adsorbate-free β-Si3N4(0001), C atom (bonded to 2 H, N and C; C-N 1.50 Å, C-C 1.52 Å) of intact adsorbed Hf(NEtMe)4, at a coverage of 0.67/nm²
functional: PBEsol ΔSCF on r²SCAN+rVV10 geometries
remark: not checked against measurements; the surface is metastable, as it has a lower form; partly dissociated, with a bond stretched by over 18%
core-level C 1s binding-energy shift (relative to C bonded to 2 H, N and C in gaseous Hf(NEtMe)4): -0.20 eV

α-cristobalite SiO2 (101) with silanol number α_OH = 4.9 nm⁻² (single silanols), C atom (in a molecule with no bond to the surface; bonded to 2 H, N and C; one of 2 alike) of intact adsorbed ethylenediamine, at a coverage of 0.61/nm²
functional: r²SCAN ΔSCF on r²SCAN+rVV10 geometries
remark: not checked against measurements
core-level C 1s binding-energy shift (relative to C bonded to 2 H, N and C in gaseous ethylenediamine): 0.54 eV
initial-state part of the C 1s shift (relative to C bonded to 2 H, N and C in gaseous ethylenediamine): 1.23 eV
final-state (screening) part of the C 1s shift (relative to C bonded to 2 H, N and C in gaseous ethylenediamine): -0.69 eV

pristine Si0.5Ge0.5(100) with buckled dimers in a p(2×2) arrangement, C atom (bonded to H and 2 C, and to Si of the surface) of intact adsorbed Ru(EtCp)2, at a coverage of 0.82/nm²
functional: HSE06 ΔSCF on r²SCAN+rVV10 geometries
remark: not checked against measurements; one random arrangement of the alloy; partly dissociated, with a bond stretched by over 18%
core-level C 1s binding-energy shift (relative to C bonded to H, 2 C and Ru in gaseous Ru(EtCp)2, 1.43, 1.43 and 2.18 Å from its heavy neighbours): -0.49 eV

amorphous Al2O3 with a surface OH density of 7.2 nm⁻², C atom (bonded to 3 H and C; one of 3 alike) of intact adsorbed (3-aminopropyl)triethoxysilane, at a coverage of 0.45/nm²
functional: r²SCAN ΔSCF on r²SCAN+rVV10 geometries
remark: not checked against measurements; one small patch, and a learned potential made the glass; the surface is metastable, as it has a lower form
core-level C 1s binding-energy shift (relative to C bonded to 3 H and C in gaseous APTES): 0.02 eV
initial-state part of the C 1s shift (relative to C bonded to 3 H and C in gaseous APTES): 0.66 eV
final-state (screening) part of the C 1s shift (relative to C bonded to 3 H and C in gaseous APTES): -0.64 eV

AlN(10-10) surface with every topmost Al capped by one NH2 and every topmost N by one H, C atom (in CH6AlN2; bonded to 3 H and Al) of the adsorbed product of the step N-AlMe2* + N2H4 → N-AlMe(NHNH2)* + CH4 (earlier: AlMe3 monomer binds at N-H and loses Me as CH4), at a coverage of 1.08/nm²
functional: PBEsol ΔSCF on r²SCAN+rVV10 geometries
remark: not checked against measurements; the product may have lower forms
core-level C 1s binding-energy shift (relative to C bonded to 3 H and Al in gaseous AlMe3): -1.67 eV

amorphous HfO2 with a surface OH density of 6.7 nm⁻², C atom (in a molecule with no bond to the surface; bonded to 2 H and 2 C; one of 2 alike) of intact adsorbed 3-hexyne, at a coverage of 0.84/nm²
functional: HSE06 ΔSCF on r²SCAN+rVV10 geometries
remark: not checked against measurements; one small patch, and a learned potential made the glass
core-level C 1s binding-energy shift (relative to C bonded to 2 H and 2 C in gaseous hexyne): -1.10 eV

bare NiSi(010), in the setting Pnma, whose b is the shortest axis, C atom (bonded to H and 2 C, and to Ni of the surface) of intact adsorbed CpH, coverage 0.89 per nm²
functional: PBEsol ΔSCF on r²SCAN+rVV10 geometries
remark: not checked against measurements; the thin slab distorts; the surface is metastable, as it has a lower form
core-level C 1s binding-energy shift (relative to C bonded to H and 2 C in gaseous CpH, 1.35 and 1.46 Å from its heavy neighbours, after adding the adsorbate-free surface's work function): -1.32 eV

pristine W(110), C atom (bonded to H, 2 C and Ru; C-C 1.44 to 1.51 Å, C-Ru 2.15 Å; one of 2 alike) of intact adsorbed (benzene)(1,3-cyclohexadiene)ruthenium, at a coverage of 0.88/nm²
functional: RPBE ΔSCF on r²SCAN+rVV10 geometries
remark: not checked against measurements; partly dissociated, with a bond stretched by over 18%
core-level C 1s binding-energy shift (relative to C bonded to H, 2 C and Ru in gaseous Ru(C6H6)(chd), a weighted mean over 7 such atoms, after adding the adsorbate-free surface's work function): -1.12 eV

pristine Ru(0001), C atom (in C8H24N4Ta; bonded to 3 H and N; one of 8 alike) of the adsorbed product of the step Ta(NMe2)5 → Ta(NMe2)4* + NMe2*, at a coverage of 0.99/nm²
functional: PBEsol ΔSCF on r²SCAN+rVV10 geometries
remark: not checked against measurements; the product may have lower forms
core-level C 1s binding-energy shift (relative to C bonded to 3 H and N in gaseous Ta(NMe2)5, after adding the adsorbate-free surface's work function): 0.10 eV

SiO2/4H-SiC (polar faces, model 4), C atom (bonded to 1 C at 1.52 Å and 3 Si at 1.95 Å; 1.5 Å from the defect's centre; 1.3 Å into the 4H-SiC from the interface at the Si face (0001) of 4H-SiC) at a regular C-C bond with added NH (charge +1; spin moment 1 μB; 0.1 Å into the 4H-SiC from the interface at the Si face (0001) of 4H-SiC) in a stack
functional: HSE06 ΔSCF
remark: atoms' shifts narrowly missed their lab check; one small model of the interface; the mean of any spin-split line; a bond of the stack has broken; the named bond stays whole, and another breaks
core-level C 1s binding-energy shift (relative to the mean line inside the 4H-SiC without the defect): 1.75 eV

bare Al(111), C atom (bonded to 3 H and C; one of 2 alike) of intact adsorbed AlMe2(OiPr), coverage 0.91 per nm²
functional: PBEsol ΔSCF on r²SCAN+rVV10 geometries
remark: not checked against measurements; the hole is probably overscreened in this small cell
core-level C 1s binding-energy shift (relative to C bonded to 3 H and C in gaseous AlMe2(OiPr), after adding the adsorbate-free surface's work function): -0.93 eV

pristine Cu(111), C atom (bonded to 3 H and N; one of 8 alike) of intact adsorbed Ti(NMe2)4, at a coverage of 0.67/nm²
functional: r²SCAN ΔSCF on r²SCAN+rVV10 geometries
remark: not checked against measurements
core-level C 1s binding-energy shift (relative to C bonded to 3 H and N in gaseous Ti(NMe2)4, a mean over 8 such atoms, after adding the adsorbate-free surface's work function): -0.28 eV
initial-state part of the C 1s shift (relative to C bonded to 3 H and N in gaseous Ti(NMe2)4, a mean over 8 such atoms, after adding the adsorbate-free surface's work function): 1.65 eV
final-state (screening) part of the C 1s shift (relative to C bonded to 3 H and N in gaseous Ti(NMe2)4, a mean over 8 such atoms, after adding the adsorbate-free surface's work function): -1.93 eV

4H-SiC, Cd at the Si position (Cd_Si), 4H polytype, charge -2, on the Si site with 4 C at 1.88 to 1.89 Å, atom: C with 3 Si at 1.81 Å and 1 Cd at 2.15 Å, 2.2 Å from the defect
functional: r²SCAN ΔSCF
remark: such values missed their lab check
core-level C 1s binding-energy shift (relative to the same site in the perfect crystal): -1.76 eV
core-level C 1s binding-energy shift (relative to the mean over C's sites in the perfect crystal): -1.74 eV
initial-state part of the C 1s shift (relative to the same site in the perfect crystal): -1.62 eV
final-state (screening) part of the C 1s shift (relative to the same site in the perfect crystal): -0.14 eV

amorphous InGaZnO4 with a surface OH density of 6.9 nm⁻², C atom (in C7H12NOZr; bonded to 3 H and N; one of 2 alike) of the adsorbed product of the step O-Zr(C5H5)(NMe2)2* + H2O → O-Zr(C5H5)(NMe2)(OH)* + HNMe2 (earlier: ZrCp(NMe2)3 binds at O-H and loses NMe2 as HNMe2), at a coverage of 0.86/nm²
functional: r²SCAN ΔSCF on r²SCAN+rVV10 geometries
remark: not checked against measurements; one small patch, and a learned potential made the glass; the surface is metastable, as it has a lower form; the product may have lower forms
core-level C 1s binding-energy shift (relative to C bonded to 3 H and N in gaseous ZrCp(NMe2)3): -0.52 eV
initial-state part of the C 1s shift (relative to C bonded to 3 H and N in gaseous ZrCp(NMe2)3): 0.32 eV
final-state (screening) part of the C 1s shift (relative to C bonded to 3 H and N in gaseous ZrCp(NMe2)3): -0.84 eV

bare (10-10) facet of hexagonal wurtzite ZnO, C atom (in C9H21O3Ti; bonded to H, O and 2 C; C-O 1.44 Å, C-C 1.51 to 1.52 Å; one of 2 alike) of the adsorbed product of the step Ti(OiPr)4 → Ti(OiPr)3* + OiPr*, at a coverage of 0.75/nm²
functional: HSE06 ΔSCF on r²SCAN+rVV10 geometries
remark: not checked against measurements; the product may have lower forms
core-level C 1s binding-energy shift (relative to C bonded to H, O and 2 C in gaseous Ti(OiPr)4): -0.33 eV

Ge(100)-(2×1), with one H on each dimer atom, C atom (in C4H13N2Si; bonded to 3 H and N; one of 4 alike) of the adsorbed product of the step Ge-H* + SiH(NMe2)3 → Ge-SiH(NMe2)2* + HNMe2, coverage 0.78 per nm²
functional: HSE06 ΔSCF on r²SCAN+rVV10 geometries
remark: not checked against measurements; the product may have lower forms
core-level C 1s binding-energy shift (relative to C bonded to 3 H and N in gaseous SiH(NMe2)3): -1.14 eV